DFT results

Formula & Symmetry & Theory & Result \\
\hline
rubidium potassium tin bromide RbKSnBr₄ & I4mm & HSE06 & computed least direct gap 1.48 eV; computed band gap with spin-orbit coupling 1.29 eV; computed least direct gap with spin-orbit coupling 1.29 eV \\
strontium magnesium molybdate & I4/m & r2SCAN & electrons per atom (filled shells, Mo 4d) 3.3; band centre from the valence band top (filled shells, Mo 4d) -4.21 eV; electrons per atom (filled shells, O 2p) 5.1; band centre from the valence band top (filled shells, O 2p) -2.02 eV \\
AuS₂Se₃Sn₆ & C2/m & r²SCAN+rVV10 & states at the Fermi level per eV per atom of its element (Au 5d) 0.032; states at the Fermi level per eV per atom of its element (Sn 5s) 0.055; states at the Fermi level per eV per atom of its element (Sn 5p) 0.35; states at the Fermi level per eV per atom of its element (Se 4p) 0.14; states at the Fermi level per eV per atom of its element (S 3p) 0.11 \\
potassium nickel chloride K₂NiCl₆ & Fm-3m & r²SCAN+U+rVV10 & mean Bader charge (K) 0.88 e; mean Bader charge (Ni) 1.13 e; mean Bader charge (Cl) -0.48 e \\